Calculated properties

DFT (r2SCAN) gives the (101) surface of BaHfN2 in P4/nmm (ending in Ba over N) an E_CBM − E_SS (lowest unoccupied surface state) of 0.21 eV and a mean tensile surface stress (τ_11 + τ_22)/2 of 2.1 N/m. r2SCAN with HSE06 band edges predicts that a missing antimony atom (v_Sb) in Ti2Ni2GaSb in I-42d (optimal growth conditions for forming the defect) (remark: further charges may be stable) has a defect formation energy of the +1 charge state for E_F at the valence band edge of 3.22 eV, a defect formation energy of the 0 charge state for E_F at the valence band edge of 3.71 eV and a defect formation energy of the -3 charge state for E_F at the valence band edge of 6.01 eV. PBE0 gives the magnesium–indium complex (Mg_Hf–In_Hf) in monoclinic HfO2 (remark: the host may rearrange around In_Hf–Mg_Hf(+1); the host may rearrange around Mg_Hf(+1)) a complex binding energy (positive if bound) for In_Hf^{×} + Mg_Hf^{•} → (In_Hf–Mg_Hf)^{•} of 0.78 eV. r2SCAN+rVV10 gives ZrTe5 in Cm an overall nucleus-to-nucleus thickness of the 2D sheet of 4.08 Å, an interlayer d-spacing of the bulk of 7.07 Å and a minimum interlayer atom–atom distance of 4.01 Å.